First-principles data

With r2SCAN+rVV10, we obtain for the reaction Si-N + NH3 → Si-NH2 + H-N of one molecule with one Si-N bond in amorphous Si₄₀O₄₀N₁₈C₁₀H₁₄ cell representing SiOCN with 11 at.% H (one site selected as typical, initial bond length 1.77 Å, attacked Si linked to 1 O and 3 N, leaving-group N to 3 Si at 119° and 122° to the bond being broken) (remark: the glass is a bond-switching model; the highest of 2 saddles) a zero-point energy (ZPE) contribution to the transition state energy, referenced to the isolated molecule and the empty glass of 0.02 eV.

Calculations on the reaction Si-Si + HF → Si-F + H-Si of one molecule with one Si-Si bond in hydrogenated amorphous silicon, with 10% H (modelled as H12Si108) (at one 2.36 Å bond picked as typical, with the attacked Si bonded to 4 Si, and the leaving Si to 4 Si at angles of 88°, 102° and 111° to the bond) with r2SCAN+rVV10 (remark: a learned potential made the glass; some cells of the glass have a lower form; the highest of 2 saddles) yield a zero-point energy (ZPE) contribution to the transition state energy, referenced to the isolated molecule and the empty glass of -0.12 eV.